Simulation summary

Formula  Space group  Functional  Computed ΔE$_g$ (smallest vertical gap minus band gap, GLLB-SC) [eV]
Rb$_2$Te  P6$_3$/mmc, hexagonal  GLLB-SC  0.00